Computed values

1. ScYLi2Se4 in P2/m, Sc-site Hf, 1-in-4 replacement: optB88-vdW (remark: doubtful: it includes the strain energy of another functional's geometry) ΔE_sub 1.4 eV
2. AuBa2Sb, thin (110)-oriented layer, ca. 12 Å thick, in the ordered crystal's own setting: PBEsol computed bandgap energy 0.5 eV
3. Ni8Pd6PtFe in Cmmm: EAM (force field) incompressibility 159 GPa
4. Zn4Rh8CdMgGe2 in I4/mmm: PBEsol enthalpy of formation -0.5 eV atom⁻¹
5. Ga2Te5 in C2/m, neutral Te-on-Ga antisite, 35-atom cell, Te-rich: HSE06+D3(BJ) (remark: doubtful: it includes the strain energy of another functional's geometry) E_form 1.3 eV
6. La9AlSn2 in P4/mmm, In substituting for Sn, 1 in 4: r2SCAN+D3(BJ)-ATM ΔE_sub 0.7 eV
7. ScYSb2 in P-3m1, (11-20)-oriented surface, 12.6 Å thin film: MVS work function 4.3 eV
8. RhNbSi in Pnma, neutral Si on the Rh site, pure-element reservoirs, 24-atom supercell: r2SCAN+SOC (remark: doubtful: it includes the strain energy of another functional's geometry) E_form 2.0 eV
9. LiO2 in Pbca, (001) surface, 11.0 Å film: vdW-DF3-opt1 (remark: doubtful: it includes the strain energy of another functional's geometry) specific surface energy 0.5 J/m²
10. Fe2TiZrH2 in C2/m: r²SCAN ⟨d_NN⟩ 1.911 Å, lattice parameter a 8.708 Å, lattice parameter b 6.020 Å, unit-cell parameter c 6.395 Å, ∠(a, c) of the conventional cell 132.8 degrees, mean Ti–neighbor distance (4 nearest neighbors) 2.198 Å
11. Al3ZnAg4Sr2 in P-4m2, Al-site Tl (4-fold site), 1-in-12 replacement: PBEsol N(E) within ~0.4 eV of E_F 0.539 states/eV per atom
12. VTeI in P21/m: r2SCAN+D3(BJ) volume 29 Å³ per atom
13. Sn2Zn4Sc3 in P-62m: HSE06 computed bandgap energy 0.0 eV
14. Zr2MnIn2S6 in C2/m, (0 1 0)-oriented surface, 10.9 Å thin film: r2SCAN+rVV10 (remark: not the ground state) electron affinity χ 4.4 eV
15. AlFeMn in P4/nmm: r²SCAN net magnetization 1.9 μ_B/atom
16. YNiZn3 in P21/m: r2SCAN+rVV10 volume 16 Å³ per atom
17. ZrTl4Se4 in C2/m, two-dimensional structure, thickness 1 layer: r2SCAN+rVV10 cleaving energy 0.5 J/m²
18. Cu2BeI4 in I-42m, neutral I interstitial, calculated in a cell of 35 atoms: HSE06 computed widest DOS gap near the Fermi level E_F 2.438 eV, M_tot per cell 1 μ_B, highest spin moment of any atom 0.209 μ_B
19. CuZnGaSe3 in Cm, In substituting for Zn, 1 in 6: PBEsol ΔE_sub 1.2 eV
20. MnS2 in P-3m1, two-dimensional structure, 3 layers thick: LDA work function 5.9 eV
21. CrZr2N3 in Immm: PBEsol lattice parameter a 3.129 Å, lattice parameter b 4.484 Å, unit-cell parameter c 9.283 Å, density ρ 7.050 g/cc, ⟨d_NN⟩ 2.157 Å, smallest interatomic separation 2.137 Å
22. LiKCsSb in P21/m: PBEsol directionally averaged hole effective mass (harmonic mean) 1.637 m_e, excess enthalpy over a mechanical mixture of Cmcm K2LiSb and Cmcm Cs2LiSb -0.242 meV per atom
23. NbAgRb2S4 in Fddd, (0 1 0)-oriented surface, 16.9 Å thin film: PBEsol specific surface energy 0.2 J/m²
24. Sn2Ru in I4/mcm, (1 0 0)-oriented surface, 9.5 Å thin film: r²SCAN ⟨d_NN⟩ 2.670 Å, separation of the film's two opposite outermost atomic planes 8.635 Å, smallest interatomic separation 2.621 Å